Calculated properties

Within r2SCAN ΔSCF on r2SCAN+rVV10 geometries, a C atom (in a molecule with no bond to the surface; bonded to 3 H and Si; one of 3 alike) of intact adsorbed trimethyl(pyrrolidino)silane on hydroxylated α-Al2O3(0001) termination with 15.3 μ-OH/nm² (0.73 nm⁻² coverage) (remark: not checked against measurements) is found to have a core-level C 1s binding-energy shift (relative to C bonded to 3 H and Si in gaseous SiMe3(NC4H8)) of -0.79 eV, an initial-state part of the C 1s shift (relative to C bonded to 3 H and Si in gaseous SiMe3(NC4H8)) of 0.02 eV and a final-state (screening) part of the C 1s shift (relative to C bonded to 3 H and Si in gaseous SiMe3(NC4H8)) of -0.81 eV.

Within G0W0@ωB97X-D3(BJ)//ωB97X-D3(BJ), gaseous GaOF (name: fluorooxogallium) (remark: not checked against measurements) is found to have an EB of occupied level 8 (numbered from the HOMO, degenerate levels grouped) of 37.4 eV.

A Ga atom (bonded to 4 O; 3.26 Å from the defect) at an O vacancy holding one H (charge +1; as H on metal; the missing O was bonded to 4 In; nearest metals In at 2.0 Å, In at 2.2 Å, In at 2.2 Å, In at 2.3 Å and Ga at 3.3 Å) in In-Ga-Zn oxide (amorphous, 3:2:1 metal atomic ratio) was studied in r2SCAN meta-GGA (remark: not checked against measurements; a learned potential made the glass; without the cell's charged background, about 0.2 eV higher per unit of positive charge; with the core hole its sign may differ), where its initial-state chemical shift of the Ga 1s binding energy from its mean in the defect-free film equals 0.44 eV and its Ga 1s binding energy shift in the initial-state approximation, relative to the same atom without the defect equals 0.29 eV.

An O atom (bonded to 3 In and 1 Ga; 2.39 Å from the defect) at interstitial H (charge -1; as H on metal; nearest metals In at 1.8 Å, In at 2.0 Å, In at 2.1 Å, Ga at 3.2 Å and In at 3.5 Å) in amorphous In-Ga-O with In:Ga = 2:1 was studied in HSE06 on r2SCAN geometries (remark: such values missed their lab check; a learned potential made the glass; usually not the lowest form at this charge), where its C_Q(¹⁷O) equals -2.61 MHz.

Within harmonic transition-state theory on optB88-vdW//rev-vdW-DF2, the surface reaction HCOOH(ads) → HCO(ads) + OH(ads) on CH2CHCH2-covered Rh(211) (2.8 CH2CHCH2 per nm²) (in-plane cell area 1.07 nm²) (remark: the same calculation in rev-vdW-DF2 missed its lab check on clean surfaces' barriers; the layer rearranges into a higher form than its reference, and a lower one may exist; any barrier to entering the layer is left out) is found to have a log10 of the reactive uptake coefficient at 300 °C, excluding site blocking by the layer of -3.0.

Cu_Ga defect near the interface between amorphous Al2O3 and the amorphous InGa3Zn2O8 beneath it (z = 0.4 Å into a-InGa3Zn2O8 (z = 0 at interface 1), bonding neighbors: 4 O) was studied in TASK (remark: one site in one model; includes a wider rearrangement of the stack), where its defect effective U parameter centered on charge state 0 equals 2.30 eV.

Within PBEsol on HSE06 geometries, the phosphorus-boron pair (P_{C}–B_{C}) in 4H-silicon carbide (4H polytype, charge +1, spin 1/2, on the quasi-cubic site of C and the quasi-cubic site of C, about C1 symmetry, nucleus: P with 4 Si at 2.15 to 2.17 Å, part of the defect, 3.02 Å from the atom with the most spin) (remark: the isotropic part lacks core polarization; in a test radical the isotropic part was over 25% off the all-electron value) is found to have an isotropic ³¹P hyperfine coupling constant of 56.1 MHz and a ³¹P dipolar HFC A_dip (A∥ = A_iso + 2A_dip) of 34.4 MHz.

a Si vacancy with added 4 H near the interface of HfO2/SiO2 on Si0.75Ge0.25(001) strained to Si (interface 1 (upper (001) face of Si0.75Ge0.25 under SiO2), 3.1 Å into Si0.75Ge0.25) was studied in HISS (remark: one site in one model; not checked against measurements), where its total detachment energy of 4 H to free atoms at unchanged charge state 0 equals 13.14 eV and its binding energy of 4 H atoms with respect to free atoms, positive for bound, Fermi level at the Si0.75Ge0.25 valence-band edge equals 13.03 eV.

Within r2SCAN meta-GGA, an O atom (bonded to 4 Zn; 2.75 Å from the defect) at interstitial H (charge -1; as H on metal; nearest metals Zn at 1.6 Å, Zn at 1.6 Å, Zn at 2.8 Å, Zn at 2.9 Å and Zn at 3.2 Å) in amorphous Ga-Zn oxide (Ga:Zn = 1:5) (remark: not checked against measurements; a learned potential made the glass; usually not the lowest form at this charge; includes a lasting rearrangement of the glass; without the cell's charged background, about 0.2 eV higher per unit of positive charge; with the core hole its sign may differ) is found to have an initial-state chemical shift of the O 1s binding energy from its mean in the defect-free film of -0.03 eV and an O 1s binding energy shift in the initial-state approximation, relative to the same atom without the defect of -0.30 eV.

A surface O atom (bonded to H and Si, and to Ta of the adsorbate; donating an H bond to O; 0.1 Å below the adsorbate-free surface's top heavy atom) beside the adsorbed product of the step O-TaCl4* + NH3 → O-TaCl3(NH2)* + HCl (earlier: TaCl5 binds at O-H and loses Cl as HCl) on α-cristobalite SiO2(101) with 4.9 single silanols per nm² (coverage 0.61 per nm²) was studied in r2SCAN on r2SCAN+rVV10 geometries (remark: the product may have lower forms), where its Bader atomic charge q(O) in the electronic ground state equals -1.48 e and its O Bader charge (core-hole state, incl. hole charge) equals -0.91 e.

Within HSE06 at r2SCAN's lattice, the magnesium-iron pair (Mg_{Ga}–Fe_{Ga}) in GaN (gallium(III) nitride) (charge -1, Cs symmetry, local vibrational mode: the 2nd highest of 3, in a phonon gap) (remark: its lab check passed, but had no case like this) is found to have a harmonic vibrational frequency of 372 cm-1.

Within HSE06 hybrid DFT, the bismuth–vacancy pair (V_{Ge}–Bi_{Ge}) in Ge (germanium) (expt. lattice, Q = -2, spin state S = 1/2, point symmetry ≈ Cs) (remark: probably depends on the cell's size; sensitive to the k-mesh) is found to have a total net spin on bismuth atoms of 0.00 electrons and a total net spin on germanium atoms of 1.00 electrons.